Simulation summary

* wurtzite AlN (P63mc), Tc on Al's site, charge +1, spin 1/2, about Cs symmetry, nucleus: Al with 4 N at 1.87 to 1.92 Å, 2.97 Å from the atom with the most spin, mean of 2 alike: DD-PBE0 on HSE06 geometries ²⁷Al CQ 5.07 MHz, Voronoi spin population of the atom 0.002 electrons